Computed values

Calculations on ScNbO₄ (Cmmm, #65) (ε_biax = -1.2% in the (010) plane) with GGA-PBE yield a direction-averaged hole mass mh (harmonic mean) of 2.200 mₑ, a total energy per atom referenced to zero strain of 6.389 meV/atom and an average in-plane normal stress (+ tensile, − compressive) of -7.030 GPa.
With r²SCAN, we obtain for PbSbAsO6 (P312) a direction-averaged hole mass mh (harmonic mean) of 0.636 mₑ.